Ti4SnN2O in P-6m2, neutral Ti monovacancy (6-fold site), 32-atom supercell, elemental reference states / SevenNet-0 (machine-learned potential) / formation energy E_f 1.71 eV
ZrSnSSe3 in Pm, nanosheet, layer number N = 1 / HSE06+D3 (remark: doubtful) / conduction band minimum below the vacuum level 5.07 eV
Hf3TiS8 in R-3m, nanosheet, thickness of 2 layers / HSE06+D3 / mean nearest-neighbor separation 2.474 Å / vertical height h between the lowest and highest atoms 9.025 Å / mean interlayer d-spacing 6.116 Å
ZrZn2Sb in I-4m2, (100)-oriented surface, slab thickness = 7.9 Å / GGA-PBEsol / electron work function 4.06 eV